Computed values

1. orthorhombic LaTaO4, P_O (site 3 of 4), 1 out of 16: GGA-PBEsol net spin magnetic moment per cell 0.999 μ_B, largest single-site spin moment (m_max) 0.298 μ_B
2. pyrophanite (MnTiO3), Nb_Ti, 1 out of 8: GGA-PBEsol (remark: doubtful: the moment doesn't fit the electron count, so bands are partly filled on this k-mesh) net spin magnetic moment per cell 0.763 μ_B, largest single-site spin moment (m_max) 4.243 μ_B